Calculated properties

CsScSeTe (space group No. 160); PET-MAD-S 1.6 (machine-learned potential); Hill shear modulus 18.85 GPa; E_VRH 47.95 GPa; elastic stiffness constant C11 58.20 GPa; elastic stiffness constant C12 22.20 GPa; elastic stiffness constant C13 18.32 GPa; elastic stiffness constant C33 83.50 GPa
InAl₃P₂Sb₂ (space group No. 38); PET-MAD-S 1.6 (machine-learned potential); Hill shear modulus 31.32 GPa; E_VRH 80.13 GPa; maximum zone-centre phonon frequency ω_max of the modelled cell 371.4 1/cm; Poisson's ratio (Voigt–Reuss–Hill average) 0.279; calculated Vickers hardness (empirical relation) 4.730 GPa; polycrystalline P-wave velocity 5.049 km s⁻¹
Na₂ScInCl₆ (space group No. 146); PET-OMat-S (machine-learned potential); Hill shear modulus 6.92 GPa; E_VRH 18.43 GPa; elastic stiffness constant C11 28.41 GPa; elastic stiffness constant C12 14.53 GPa; elastic stiffness constant C13 13.08 GPa; elastic stiffness constant C33 25.86 GPa
InScAu₂Si₂ (space group No. 187); PET-OMAD-S (machine-learned potential); Hill shear modulus 47.18 GPa; E_VRH 122.2 GPa; elastic stiffness constant C11 196.5 GPa; elastic stiffness constant C12 93.76 GPa; elastic stiffness constant C13 47.96 GPa; elastic stiffness constant C33 145.2 GPa
GaAl₄PAs₄ (space group No. 44); GFN1-xTB (tight binding); Hill shear modulus 30.21 GPa; E_VRH 78.65 GPa; Poisson's ratio (Voigt–Reuss–Hill average) 0.302; calculated Vickers hardness (empirical relation) 4.562 GPa; polycrystalline P-wave velocity 5.255 km s⁻¹; transverse acoustic velocity vT in polycrystalline form 2.801 km s⁻¹
Hf4GeC2S (space group P-6m2); PET-OMat-S (machine-learned potential); Hill shear modulus 103.3 GPa; E_VRH 254.1 GPa; elastic stiffness constant C11 280.6 GPa; elastic stiffness constant C12 90.72 GPa; elastic stiffness constant C13 98.19 GPa; elastic stiffness constant C33 274.6 GPa
CaIn₂TiO₆ (space group No. 146); GGA-PBEsol; Hill shear modulus 59.31 GPa; E_VRH 158.0 GPa; elastic stiffness constant C11 265.8 GPa; elastic stiffness constant C12 142.9 GPa; elastic stiffness constant C13 101.4 GPa
TiSiC2 (space group P-4m2); PET-OMAD-S (machine-learned potential); Hill shear modulus 57.99 GPa; E_VRH 157.5 GPa; elastic stiffness constant C11 348.2 GPa; elastic stiffness constant C12 65.90 GPa; elastic stiffness constant C13 136.4 GPa; elastic stiffness constant C33 286.3 GPa
Ti₄NiAu (space group No. 123); PET-OMat-S (machine-learned potential); Hill shear modulus 55.00 GPa; E_VRH 145.1 GPa; elastic stiffness constant C11 201.8 GPa; elastic stiffness constant C12 79.02 GPa; elastic stiffness constant C13 117.5 GPa; elastic stiffness constant C33 172.3 GPa
HgZnGe2Bi4 (space group I-4); SevenNet-l3i5 (machine-learned potential); Hill shear modulus 5.25 GPa; E_VRH 15.00 GPa; elastic stiffness constant C11 41.05 GPa; elastic stiffness constant C12 33.92 GPa; elastic stiffness constant C13 31.48 GPa; elastic stiffness constant C33 39.47 GPa
Ga₃Al₃P₂Bi₄ (space group No. 156); PET-MAD-S 1.6 (machine-learned potential); Hill shear modulus 27.35 GPa; E_VRH 69.48 GPa; elastic stiffness constant C11 86.89 GPa; elastic stiffness constant C12 34.10 GPa; elastic stiffness constant C13 25.63 GPa; elastic stiffness constant C33 110.3 GPa
SrZrF₆ (space group No. 225); LDA; Hill shear modulus 19.67 GPa; E_VRH 53.21 GPa; elastic stiffness constant C11 163.3 GPa; elastic stiffness constant C12 8.56 GPa; elastic stiffness constant C44 3.79 GPa
Cu2PtNi (space group Pmmm); PET-OMAD-S (machine-learned potential); Hill shear modulus 60.15 GPa; E_VRH 163.4 GPa; Poisson's ratio (Voigt–Reuss–Hill average) 0.358; polycrystalline P-wave velocity 4.569 km s⁻¹; transverse acoustic velocity vT in polycrystalline form 2.146 km s⁻¹; Debye temperature from elastic constants 313.2 K
W₃Mo₆Mn₂Cr (space group No. 44); MACE-MPA-0 (machine-learned potential); Hill shear modulus 111.4 GPa; E_VRH 294.7 GPa; maximum zone-centre phonon frequency ω_max of the modelled cell 263.5 1/cm; ΔE_mix vs. F4̄3m WMo₂Cr and F4̄3m WMo₂Mn -5.472 meV atom⁻¹; Poisson's ratio (Voigt–Reuss–Hill average) 0.322; polycrystalline P-wave velocity 5.949 km s⁻¹
Li2ScGaSe4 (space group I-4); GGA-PBEsol; Hill shear modulus 10.43 GPa; E_VRH 28.45 GPa; elastic stiffness constant C11 43.08 GPa; elastic stiffness constant C12 27.51 GPa; elastic stiffness constant C13 32.08 GPa
Mo₃Ge₄Si₂ (space group No. 21); PET-MAD-S 1.6 (machine-learned potential); Hill shear modulus 128.6 GPa; E_VRH 306.2 GPa; Poisson's ratio (Voigt–Reuss–Hill average) 0.191; polycrystalline P-wave velocity 6.433 km s⁻¹; transverse acoustic velocity vT in polycrystalline form 3.977 km s⁻¹; Debye temperature from elastic constants 536.7 K
MgGe₄Se₅ (space group No. 12); SevenNet-l3i5 (machine-learned potential); Hill shear modulus 31.52 GPa; E_VRH 79.36 GPa; Poisson's ratio (Voigt–Reuss–Hill average) 0.259; polycrystalline P-wave velocity 4.326 km s⁻¹; transverse acoustic velocity vT in polycrystalline form 2.467 km s⁻¹; Debye temperature from elastic constants 288.0 K
ScAlN₂ (space group No. 12); GGA-PBEsol; Hill shear modulus 82.18 GPa; E_VRH 214.6 GPa; Poisson's ratio (Voigt–Reuss–Hill average) 0.306; polycrystalline P-wave velocity 9.009 km s⁻¹; transverse acoustic velocity vT in polycrystalline form 4.767 km s⁻¹
Ti₄IrRh₃Sb₄ (space group No. 215); PET-OMAD-S (machine-learned potential); Hill shear modulus 49.22 GPa; E_VRH 131.7 GPa; maximum zone-centre phonon frequency ω_max of the modelled cell 267.6 1/cm; ΔE_mix vs. F4̄3m TiRhSb and F4̄3m TiIrSb -0.647 meV atom⁻¹; Poisson's ratio (Voigt–Reuss–Hill average) 0.338; polycrystalline P-wave velocity 4.797 km s⁻¹
NaTlS (space group No. 156); PET-OMat-S (machine-learned potential); Hill shear modulus 2.97 GPa; E_VRH 7.97 GPa; elastic stiffness constant C11 23.72 GPa; elastic stiffness constant C12 6.69 GPa; elastic stiffness constant C13 2.12 GPa; elastic stiffness constant C33 12.38 GPa
Hg₃ZnTe₄ (space group No. 121); GAM; Hill shear modulus 13.25 GPa; E_VRH 34.30 GPa; elastic stiffness constant C11 39.02 GPa; elastic stiffness constant C12 22.41 GPa; elastic stiffness constant C13 22.35 GPa; elastic stiffness constant C33 38.59 GPa
Cu₂InGaO₄ (space group No. 10); PET-OMAD-S (machine-learned potential); Hill shear modulus 49.78 GPa; E_VRH 134.1 GPa; Poisson's ratio (Voigt–Reuss–Hill average) 0.347; polycrystalline P-wave velocity 5.772 km s⁻¹; transverse acoustic velocity vT in polycrystalline form 2.796 km s⁻¹; Debye temperature from elastic constants 405.9 K
Rb2NaTeH (space group P4/mmm); PET-OMat-S (machine-learned potential); Hill shear modulus 9.87 GPa; E_VRH 24.42 GPa; elastic stiffness constant C11 34.38 GPa; elastic stiffness constant C12 0.36 GPa; elastic stiffness constant C13 10.71 GPa; elastic stiffness constant C33 27.32 GPa
CaWO4 (space group I41/amd); GGA-PBEsol; Hill shear modulus 26.99 GPa; E_VRH 72.69 GPa; total energy with respect to the I41/a structure 53.04 meV atom⁻¹; Poisson's ratio (Voigt–Reuss–Hill average) 0.346; polycrystalline P-wave velocity 4.647 km s⁻¹ [expt.: CaWO4 (I41/a): Young's modulus 96 GPa; CaWO4 (tetragonal, I41/a): shear modulus 37.18 GPa (295 K, Hill average of measured adiabatic single-crystal elastic constants), Poisson's ratio 0.299 (293 K, Hill average of measured adiabatic single-crystal elastic constants), longitudinal speed of sound 4.697 km/s (293 K, Hill average of measured adiabatic single-crystal elastic constants)]